Relaxed structures from a DFT study of the reaction O-Al(iBu)2* + H → O-Al(iBu)* + isobutane (ligand's removal by a hydrogen atom; following O-H* + Al(iBu)3 → O-Al(iBu)2* + isobutane; the grafted Al is bonded to one O and one OH of the surface) on α-cristobalite SiO2(101) with 4.9 single silanols per nm²

They can include metastable forms, forms that only their symmetry keeps from distorting, and reference structures, such as a clean host or a free molecule. Many lattices were held, and may come from another functional. Learned potentials proposed many of the starting structures, and made any amorphous part.

A slab (1 Al, 4 C, 24 H, 64 O and 32 Si atoms, net moment 1 μB), relaxed in r2SCAN+rVV10 with the first 40 atoms held:
125
Lattice="12.8567 0 0 -2.0524 12.6918 0 0 0 25" pbc="T T F"
H 7.08 2.814 6
H 3.353 5.987 6
H -0.375 9.16 6
H 8.755 12.333 6
H 1.73 0.184 6.474
H 10.859 3.357 6.474
H 7.132 6.53 6.474
H 3.405 9.703 6.474
O 5.86 1.102 7.332
O 2.133 4.275 7.332
O 11.262 7.448 7.332
O 7.535 10.621 7.332
Si 6.589 2.542 7.355
Si 2.862 5.715 7.355
Si -0.866 8.888 7.355
Si 8.264 12.061 7.355
Si 2.254 0.294 7.843
O 9.266 0.518 7.774
Si 11.383 3.467 7.843
O 5.539 3.691 7.774
Si 7.656 6.64 7.843
O 1.812 6.864 7.774
Si 3.929 9.813 7.843
O 10.942 10.037 7.774
O 0 2.816 7.898
O 9.129 5.989 7.898
O 5.402 9.162 7.898
O 1.675 12.335 7.898
Si 5.232 0.017 8.345
O 2.383 1.84 8.29
Si 1.505 3.19 8.345
O 11.512 5.013 8.29
Si 10.634 6.363 8.345
O 7.785 8.186 8.29
Si 6.907 9.536 8.345
O 4.058 11.358 8.29
O 7.806 2.577 8.414
O 4.078 5.75 8.414
O 0.351 8.923 8.414
O 9.48 12.096 8.414
Si 1.645 8.063 8.847
Si 9.106 1.719 8.857
O 10.409 2.673 8.868
Si 5.377 4.896 8.858
O 6.683 5.848 8.866
O 2.955 9.013 8.868
Si 10.785 11.238 8.857
O -0.775 12.201 8.862
O 5.221 0.657 9.832
O 1.527 3.852 9.81
O 10.642 7.008 9.823
O 6.979 10.154 9.83
O 1.393 7.451 10.317
O 8.914 1.155 10.366
O 5.181 4.37 10.377
O 10.635 10.665 10.358
O 0.062 2.18 11.205
Si 0.835 3.603 11.238
O 5.477 8.508 11.232
Si 4.555 0.416 11.284
O 9.2 5.345 11.25
Si 9.977 6.771 11.27
Si 6.304 9.9 11.263
O 1.727 11.693 11.274
O 5.28 11.129 11.53
O -0.198 4.798 11.564
O 8.959 7.977 11.613
O 3.573 1.637 11.669
Si 1.89 7.664 11.839
Si 9.393 1.364 11.902
Si 5.64 4.574 11.919
Si -1.759 10.894 11.901
O 3.365 7.018 12.007
O 10.869 0.776 12.153
O 7.112 3.966 12.156
O 2.047 9.224 12.188
O -0.301 10.281 12.207
O -1.655 12.469 12.249
O 9.462 2.924 12.303
Si 4.868 7.494 12.337
O 5.766 0.422 12.377
Si 12.424 1.151 12.366
O 1.996 3.641 12.358
Si 8.662 4.326 12.397
O 5.737 6.132 12.361
O 11.143 6.79 12.39
O 7.413 9.913 12.434
Si 1.267 10.629 12.433
Si -0.41 5.901 12.737
Si 5.033 12.248 12.656
O 8.352 0.531 12.844
Si 3.308 2.798 12.775
O 0.874 6.884 12.828
Si 8.78 9.092 12.787
O 10.002 10.147 12.821
O 4.596 3.774 12.86
O 4.972 8.348 13.733
O -0.192 1.866 13.813
O 8.87 5.024 13.854
O 1.678 11.221 13.853
O 4.666 11.366 14.043
O -0.756 5.152 14.139
H 5.052 10.467 14.054
H 0.714 1.82 14.157
O 2.886 2.188 14.217
H 9.78 5.052 14.186
O 8.656 8.397 14.238
H -0.434 4.248 14.252
H 8.495 7.448 14.272
H 4.53 8.014 14.521
H 3.535 1.709 14.752
H 5.239 1.08 15.063
Al 2.936 11.294 15.068
C 4.974 0.399 15.897
H 7.652 1.091 15.9
H 3.923 0.592 16.169
H 5.483 12.146 16.564
H 5.936 2.892 16.715
C 7.34 0.509 16.777
C 5.868 0.758 17.09
C 5.654 2.207 17.524
H 7.977 0.805 17.614
H 4.605 2.397 17.772
H 5.588 0.107 17.93
H 6.26 2.46 18.399
